Computed values

We ran DD-PBE0 on HSE06 geometries on a Sc–C defect pair (Sc_{Hf}–C_{O}) in baddeleyite-type hafnium dioxide (charge +2, spin 1/2, on the O site with 3 Hf at a mean 2.08 Å, about C1 symmetry, nucleus: Sc with 6 O at 2.04 to 2.24 Å and 1 C at 2.65 Å, part of the defect, 2.65 Å from the atom with the most spin) (remark: transition-metal guests' couplings missed their lab check) and found that its isotropic ⁴⁵Sc hyperfine coupling a is -3.46 MHz and its axial ⁴⁵Sc hyperfine coupling b (A∥ = a + 2b) is -0.66 MHz.
When a Sc–P defect pair (Sc_{Si}–P_{C}) in 4H-silicon carbide (4H polytype, charge +1, spin 1/2, on the quasi-cubic site of C and the quasi-cubic site of Si, about Cs symmetry, nucleus: Sc with 4 C at 2.07 to 2.37 Å and 1 P at 2.43 Å, part of the defect, 2.14 Å from the atom with the most spin) is calculated with PBEsol on HSE06 geometries (remark: transition-metal guests' couplings missed their lab check), the isotropic ⁴⁵Sc hyperfine coupling a is -0.94 MHz and the axial ⁴⁵Sc hyperfine coupling b (A∥ = a + 2b) is 23.6 MHz.
We ran r2SCAN on HSE06 geometries on a vacancy–Sc defect pair (V_{Mg}–Sc_{Mg}) in MgO (magnesia) (charge 0, spin 1/2, about Cs symmetry, nucleus: Sc with 6 O at 2.03 to 2.18 Å, part of the defect, 4.59 Å from the atom with the most spin) (remark: transition-metal guests' couplings missed their lab check; HSE06, which gave the structure, may spread the hole too far) and found that its isotropic ⁴⁵Sc hyperfine coupling a is -0.25 MHz and its axial ⁴⁵Sc hyperfine coupling b (A∥ = a + 2b) is 0.22 MHz.
We ran r2SCAN on HSE06 geometries on Hf on Al's site next to Sc on Al's site in wurtzite AlN (P63mc) (charge -1, spin 1, about Cs symmetry, nucleus: Sc with 4 N at 2.09 to 2.15 Å, part of the defect, 2.79 Å from the atom with the most spin) (remark: transition-metal guests' couplings missed their lab check; the orbital term is left out, and may be large) and found that its isotropic ⁴⁵Sc hyperfine coupling a is 29.8 MHz and its axial ⁴⁵Sc hyperfine coupling b (A∥ = a + 2b) is 8.61 MHz.
We ran PBEsol on HSE06 geometries on Ge on Zr's site next to Sc on Zr's site in monoclinic ZrO2 (P21/c) (charge 0, spin 1/2, about C1 symmetry, nucleus: Sc with 6 O at 2.05 to 2.28 Å, part of the defect, 2.85 Å from the atom with the most spin) (remark: transition-metal guests' couplings missed their lab check; a lower, rearranged state exists) and found that its isotropic ⁴⁵Sc hyperfine coupling a is 1.37 MHz and its axial ⁴⁵Sc hyperfine coupling b (A∥ = a + 2b) is 1.52 MHz.
We ran DD-PBE0 on HSE06 geometries on Sc replacing Sn (Sc_{Sn}) in cassiterite (stannic oxide) (charge +1, spin 1, about C2v symmetry, nucleus: Sc with 6 O at 2.01 to 2.27 Å, part of the defect, 2.27 Å from the atom with the most spin) (remark: transition-metal guests' couplings missed their lab check) and found that its isotropic ⁴⁵Sc hyperfine coupling a is -10.7 MHz and its axial ⁴⁵Sc hyperfine coupling b (A∥ = a + 2b) is -0.24 MHz.